Within PBEsol on HSE06 geometries, a Si vacancy (charge -2; 2.1 Å into the Si0.5Ge0.5 from the interface; nearest its centre are Si at 1.1 Å, Si at 2.1 Å and Ge at 2.1 Å) in a stack of commensurately grown Si0.5Ge0.5 on the (001) surface of silicon (remark: atoms' shifts narrowly missed their lab check; one small model of the interface) is found to have an initial-state Ge 2p binding-energy shift caused by the defect (one atom 3.6 Å from the defect's centre) of -0.75 eV, an initial-state Si 2p binding-energy shift caused by the defect (one atom 3.6 Å from the defect's centre) of -0.23 eV, an initial-state Si 2p binding-energy shift caused by the defect (one atom 3.7 Å from the defect's centre, the lower in value of 2 sorts there) of -0.30 eV, an initial-state Si 2p binding-energy shift caused by the defect (one atom 3.7 Å from the defect's centre, the higher in value of 2 sorts there) of -0.24 eV, an initial-state Si 2p binding-energy shift caused by the defect (one atom 3.8 Å from the defect's centre) of -0.46 eV and an initial-state Si 2p binding-energy shift caused by the defect (mean over 2 atoms 3.9 Å from the defect's centre, the lower in value of 2 sorts there) of -0.51 eV. Within PBEsol on HSE06 geometries, a Ge dangling bond (backed by three Ge) (charge 0; spin moment 1 μB; 0.4 Å into the Ge from the interface; nearest its centre are Ge at 0.0 Å, Ge at 2.5 Å and Ge at 2.5 Å) in a stack of HfO2 film on the Ge(001) substrate (remark: atoms' shifts narrowly missed their lab check; one small model of the interface; includes a wider rearrangement of the stack) is found to have an initial-state Ge 2p binding-energy shift caused by the defect (one atom 0.0 Å from the defect's centre) of 0.17 eV, an initial-state Ge 2p binding-energy shift caused by the defect (mean over 2 atoms 2.5 Å from the defect's centre, the lower in value of 2 sorts there) of -0.03 eV, an initial-state Ge 2p binding-energy shift caused by the defect (one atom 2.5 Å from the defect's centre, the higher in value of 2 sorts there) of 0.02 eV, an initial-state O 1s binding-energy shift caused by the defect (mean over 2 atoms 3.1 Å from the defect's centre) of 0.12 eV, an initial-state O 1s binding-energy shift caused by the defect (one atom 3.4 Å from the defect's centre) of -0.07 eV and an initial-state O 1s binding-energy shift caused by the defect (one atom 3.7 Å from the defect's centre) of 0.25 eV.